Calculated properties

| Compound | System | Theory | Remark | log10 of the ratio of the uptake rate on Ru(0001) to that on HfO2 at 150 °C | log10 of the ratio of the uptake rate on Ru(0001) to that on HfO2 at 250 °C |
|---|---|---|---|---|---|
| bare Ru(0001) versus amorphous HfO2 with 6.7 OH per nm² | initial uptake of HfCl4 after the inhibitor benzaldehyde (100 Pa; a layer with a one-molecule gap in each cell wherever it stays), precursor at 10 Pa | transition-state theory on optB88-vdW//r²SCAN+rVV10 (no better than guessing on published processes) | r2SCAN+rVV10 missed its lab check on sticking probabilities; first steps on ideal surfaces, not a film's selectivity; one patch of a glass that a learned potential made; this approach missed its lab check on selectivity; uptake on HfO2 may be too high; uptake on Ru(0001) may be too high | 0.0 | -0.9 |